Simulation summary

A two-dimensional (2D) nanosheet of rhombohedral H₃OBr (space group R3m) (3 layers) was studied in HSE06+D3, where its calculated lowest direct bandgap equals 5.311 eV.